{"formula": "adsorbed CHCHCCHC on Ni(111)", "xc": "r2SCAN+rVV10//rev-vdW-DF2", "remark": "the same calculation in rev-vdW-DF2 missed its lab check", "formation energy (against CH4(g) and H2(g)) [eV]": 6.33}
{"formula": "amorphous InGaZnO4 of low density (5.53 g/cm³)", "case": "O atom (bonded to 2 Ga and 1 Zn; 2.49 Å from the defect) at interstitial H (charge -1; as H on metal; nearest metals Ga at 1.5 Å, Ga at 2.5 Å, Zn at 2.8 Å, Ga at 3.3 Å and Ga at 3.4 Å)", "xc": "r²SCAN", "remark": "not checked against measurements; a learned potential made the glass; usually not the lowest form at this charge; includes a lasting rearrangement of the glass; without the cell's charged background, about 0.2 eV higher per unit of positive charge; with the core hole its sign may differ", "initial-state O 1s binding-energy shift (relative to its element's mean in the defect-free film) [eV]": -0.09, "initial-state O 1s binding-energy shift (relative to the same atom without the defect) [eV]": -0.02}
{"formula": "wurtzite AlN with Be on 6.25% of the cation sites and compensating vacancies on 2.08% of the N sites", "case": "fully relaxed, single Al45Be3N47 SQS", "xc": "r2SCAN+rVV10", "volume per cation site [Å³]": 20.60, "c/a ratio": 1.597, "mean internal parameter u": 0.3843}
{"formula": "first transition state in the aqueous cleavage of the Si-O bond of SiH(OH)2-OSiH3 (a cluster model of hydrogen silsesquioxane) by HF with H3O⁺", "case": "3 further explicit waters, etchant at 1 mol/L, its parts already together, associative path; at this point: Si-F forms and H transfer", "xc": "ωB97M-V/SMD//B3LYP-D4", "Si-O Wiberg bond order (bond to the leaving group)": 0.66, "intrinsic atomic orbital charge on the central Si [e]": 1.67, "intrinsic atomic orbital charge on the leaving O [e]": -1.03, "Si-F Wiberg bond order (forming bond)": 0.20}
{"formula": "single Co adatom on the Mo_0.75In_0.25 top layer of Mo(110)", "xc": "transition-state theory on r2SCAN+rVV10", "remark": "not checked against measurements; the added element's arrangement is assumed", "rate per path of hopping in the easiest direction (25 °C) [s⁻¹]": 0.00035, "rate per path of hopping in the easiest direction (100 °C) [s⁻¹]": 0.59, "rate per path of hopping in the easiest direction (250 °C) [s⁻¹]": 2800, "rate per path of hopping in the easiest direction (400 °C) [s⁻¹]": 310000}
{"formula": "the gas-phase ion-pair formation e⁻ + Be(OH) → Be⁺ + OH⁻ + e⁻", "xc": "ωB97M-V//ωB97X-D3(BJ)", "remark": "not checked against measurements", "thermochemical threshold energy at 0 K [eV]": 11.78}
{"formula": "an extra In atom in hydrogenated amorphous silicon, with 10% H", "case": "charge +3, Fermi level at mid-gap, mean over cells' lowest sites", "xc": "DD-PBE0 on r2SCAN geometries", "remark": "not checked against measurements; a learned potential made the glass; an electronic state is unsure; charge or spin leaves the guest in some cells", "solution energy (against a free In atom) [eV]": -0.54}
{"formula": "tungsten", "sg": "Im-3m", "case": "Pd substituting for W at the unstable stacking fault for 1/2[1-11] slip on (110)", "xc": "PBEsol on r2SCAN geometries", "remark": "not checked against measurements; the reference site may not be converged", "segregation energy (on the site nearest the fault plane, negative if bound) [eV]": -1.090}
{"formula": "Cu_6 on bare β-Mo2N-type tetragonal W2N(001)", "case": "most stable cluster geometry obtained, surface reaction not included", "xc": "r2SCAN+rVV10", "remark": "this method missed its lab check; the slab's magnetism may be an artefact; the surface is metastable, as it has a lower form; the flat form isn't level", "energy per atom relative to the bulk metal [eV]": 0.14, "binding energy per atom against free atoms (positive if bound) [eV]": 3.99, "energy to split into adsorbed clusters of 4 and 2 atoms [eV]": 0.92, "energy to split into adsorbed clusters of 3 and 3 atoms [eV]": 0.63}
{"formula": "SiO2 in non-crystalline form", "case": "one N2 molecule, guest stationary in the most stable position of one cell, its centre 3.2 Å from the nearest atom of the empty glass, nearest guest–host pair N–O at 3.16 Å", "xc": "r2SCAN+rVV10", "remark": "a learned potential made the glass", "Bader charge of the molecule [e]": -0.01, "bond length in the molecule [Å]": 1.112, "largest displacement of an atom of the glass [Å]": 0.01, "strain energy of the glass [eV]": 0.00}
{"formula": "Si0.5Ge0.5(100)-(2×1), with one H on each dimer atom", "case": "etch step (*Ge)2(*SiH)GeH + HF(g) + H2O(g) → (*Ge)2(*SiH)GeF + H2(g) + H2O(g) (HF replacing H, with H2O as the proton's relay), 1.22 nm² cell", "xc": "r2SCAN+rVV10", "remark": "not checked against measurements; one random arrangement of the alloy", "co-adsorption energy of both molecules before reaction (negative if bound) [eV]": -0.80, "reaction energy (from the separated reactants to the separated products) [eV]": -0.39, "reaction energy (from the separated reactants to the adsorbed products, before desorption) [eV]": -0.88, "desorption energy of both gaseous products [eV]": 0.50}
{"formula": "rhodium metal", "sg": "Fm-3m", "case": "(111)[11-2] shear superimposed on a constant hydrostatic tensile stress of 2 GPa, other stress components relaxed, stress and strain relative to the hydrostatic state", "xc": "r²SCAN", "true shear stress (at 17.5% shear strain) [GPa]": 11.7}
{"formula": "Al2O3 on Al0.25Ga0.75N(0001)", "case": "O atom (bonded to 2 Al at 1.70 to 1.73 Å with an angle of 133°; 1.5 Å from the defect's centre; 4.9 Å into the amorphous Al2O3 from the interface at the Ga face (0001) of Al0.25Ga0.75N) at an O vacancy (charge +1; spin moment 1 μB; 4.8 Å into the amorphous Al2O3 from the interface at the Ga face (0001) of Al0.25Ga0.75N) in a stack", "xc": "PBEsol ΔSCF on HSE06 geometries", "remark": "atoms' shifts narrowly missed their lab check; one small model of the interface; the glass has partly ordered; atoms move off their sites", "initial-state part of the O 1s shift (relative to the mean line inside the amorphous Al2O3 without the defect) [eV]": -0.27, "final-state (screening) part of the O 1s shift (relative to the mean line inside the amorphous Al2O3 without the defect) [eV]": -0.37}
{"formula": "the first transition state in the aqueous cleavage of the Ga-P bond of Ga(OH)2(H2O)-PH2 (a cluster model of GaP) by OH⁻", "case": "3 further explicit waters, etchant at 1 mol/L, hydrolysis; at this point: Ga-O forms and Ga-P breaks", "xc": "ωB97M-V/SMD//B3LYP-D4", "Ga-P Wiberg bond order (bond to the leaving group)": 0.24, "intrinsic atomic orbital charge on the central Ga [e]": 1.28, "intrinsic atomic orbital charge on the leaving P [e]": -0.66, "Ga-O Wiberg bond order (forming bond)": 0.41}
{"formula": "electron-induced heterolytic cleavage InFI2 → InI2⁺ + F⁻ in the gas phase", "xc": "CCSD(T)//ωB97X-D3(BJ)", "remark": "not checked against measurements", "thermochemical threshold energy at 0 K [eV]": 8.53}
{"formula": "gaseous GaCl3(C2H4)", "case": "name: trichloro(ethylene)gallium", "xc": "ωB97X-D3(BJ)", "Hirshfeld charge on the Ga atom [e]": 0.45, "Hirshfeld charge on each Cl atom [e]": -0.21, "Hirshfeld charge on the ethylene ligand [e]": 0.19}